| crystal | symmetry | system | theory | remark | result |
|---|---|---|---|---|---|
| tetragonal YFe4Ge2 | P4_2/mnm, tetragonal | (100) surface plane, film thickness 7.1 Å | DFT (PBEsol) | - | density of states within about 0.2 eV of the Fermi level 0.943 states/eV per atom; spin polarisation near the Fermi level -16.65 %; largest spin moment on one atom 1.967 μB |
| tetragonal Nb5Pd4Au | P4/mmm, tetragonal | (110) surface plane, film thickness 3.9 Å | HISS | - | density of states within about 0.2 eV of the Fermi level 0.801 states/eV per atom |
| rhombohedral La2IrAg | R-3m, rhombohedral | - | HSE06 hybrid DFT | doubtful | density of states within about 0.2 eV of the Fermi level 0.313 states/eV per atom |
| hexagonal MgV4AlC2 | P-6m2, hexagonal | - | DFT (PBEsol) | - | density of states within about 0.2 eV of the Fermi level 0.583 states/eV per atom; shear modulus (Hill average) 107.9 GPa; Young's modulus (Hill average) 260.1 GPa; elastic constant C11 312.4 GPa; elastic constant C12 61.37 GPa; elastic constant C13 78.33 GPa |
| orthorhombic ZrAu3 | Pmmn, orthorhombic | - | mBEEF | - | density of states within about 0.2 eV of the Fermi level 0.449 states/eV per atom |
| orthorhombic RhSn4 | Ccce, orthorhombic | (110) surface plane, film thickness 11.1 Å | mTASK | - | density of states within about 0.2 eV of the Fermi level 0.328 states/eV per atom |
| tetragonal CrTiZrN3 | I4mm, tetragonal | - | BEEF-vdW | - | density of states within about 0.2 eV of the Fermi level 0.406 states/eV per atom; spin polarisation near the Fermi level 2.31 %; largest spin moment on one atom 2.541 μB |
| monoclinic Cr2Rh3Pt4 | C2/m, monoclinic | (001) surface plane, film thickness 15.3 Å | r2SCAN meta-GGA | not the ground state; doubtful | density of states within about 0.2 eV of the Fermi level 1.103 states/eV per atom; spin polarisation near the Fermi level 35.42 %; largest spin moment on one atom 3.215 μB |
| rhombohedral LuLaO2 | R-3m, rhombohedral | (11-20) surface plane, film thickness 10.1 Å | DFT (PBEsol) | - | density of states within about 0.2 eV of the Fermi level 0.463 states/eV per atom |
| MgScPd4Sn2 | R-3m | - | r2SCAN meta-GGA | - | density of states within about 0.2 eV of the Fermi level 0.411 states/eV per atom |
| tetragonal BaCaLa | P4/nmm, tetragonal | (100) surface plane, film thickness 5.9 Å | DFT (PBEsol) | doubtful | density of states within about 0.2 eV of the Fermi level 1.794 states/eV per atom |
| monoclinic Pt2Pd4In | C2/m, monoclinic | (100) surface plane, film thickness 8.6 Å | r2SCAN meta-GGA | - | density of states within about 0.2 eV of the Fermi level 1.137 states/eV per atom |
| monoclinic Zr2NiSi2 | C2/m, monoclinic | (010) surface plane, film thickness 5.8 Å | r2SCAN meta-GGA | - | density of states within about 0.2 eV of the Fermi level 0.807 states/eV per atom |
| orthorhombic TaVB3 | Cmcm, orthorhombic | (001) surface plane, film thickness 9.1 Å | HSE06 hybrid DFT | - | density of states within about 0.2 eV of the Fermi level 0.193 states/eV per atom |
| Rh4Ni5 | - | (100)-oriented slab, roughly 8 Å in thickness, corresponding to a {110} face of the cubic parent | DFT (PBEsol) | - | density of states within about 0.2 eV of the Fermi level 1.808 states/eV per atom; spin polarisation near the Fermi level -27.04 %; largest spin moment on one atom 0.814 μB |
| ZrGa2Al3 | - | (001)-oriented slab, around 12 Å in thickness, indices relative to the ordered structure's axes, outermost Al exchanged for Zn | HISS | - | density of states within about 0.2 eV of the Fermi level 0.274 states/eV per atom |
| MgSn2 | C2/m | (110) surface, 12.3 Å film | v2-sregTM | - | density of states within about 0.2 eV of the Fermi level 0.436 states/eV per atom |
| Ru2Co3 | - | (100)-oriented slab, roughly 11 Å in thickness, a {211} face of the cubic parent, outermost ruthenium substituted with silver | HISS | - | density of states within about 0.2 eV of the Fermi level 0.323 states/eV per atom; spin polarisation near the Fermi level -25.09 %; largest spin moment on one atom 2.309 μB |
| tetragonal Zr4AuAg | P4/mmm, tetragonal | (110) surface plane, film thickness 4.6 Å | r2SCAN meta-GGA | - | density of states within about 0.2 eV of the Fermi level 1.255 states/eV per atom |
| Zr3Se4 | C2/m | (001) surface, 11.8 Å film | DFT (PBEsol) | - | density of states within about 0.2 eV of the Fermi level 0.400 states/eV per atom |
| tetragonal YRh4Ge2 | P4_2/mnm, tetragonal | (001) surface plane, film thickness 7.7 Å | r2SCAN meta-GGA | - | density of states within about 0.2 eV of the Fermi level 0.889 states/eV per atom |
| tetragonal Sc4HfCu5 | P4/mmm, tetragonal | (101) surface plane, film thickness 9.4 Å | HSE06 hybrid DFT | - | density of states within about 0.2 eV of the Fermi level 0.558 states/eV per atom |
| hexagonal TaMo2CN2 | P-6m2, hexagonal | (11-20) surface plane, film thickness 8.7 Å | r2SCAN meta-GGA | - | density of states within about 0.2 eV of the Fermi level 0.396 states/eV per atom |
| VPd2 | - | (100)-oriented slab, thickness ≈ 12 Å | vdW-DF2 | - | density of states within about 0.2 eV of the Fermi level 0.979 states/eV per atom |